## WPt8 (I4/mmm)
r2SCAN results
E_form: -0.21 eV atom⁻¹

## B1 Co5 Si2 (I4/mcm)
r2SCAN results
computed electronic band gap: 0.00 eV

## Ti2 Zr1 (P6/mmm)
r2SCAN results
G: 50 GPa
elastic modulus: 128 GPa

## Sr2PdZn (Amm2), neutral Zn vacancy, Zn-rich
r2SCAN results
E_form: 0.86 eV